DFT results

InGaZnO4 (amorphous, low density, 4.75 g/cm³), O atom (bonded to 3 In; 3.01 Å from the defect) at an O vacancy (charge 0; the missing O was bonded to 2 In and 1 Ga; nearest metals In at 1.5 Å, Ga at 1.9 Å, Zn at 3.0 Å, In at 3.1 Å and Ga at 3.4 Å)
functional: LAK on r2SCAN geometries
remark: such values missed their lab check; a learned potential made the glass; includes a lasting rearrangement of the glass
C_Q (e²qQ/h) of ¹⁷O: 3.94 MHz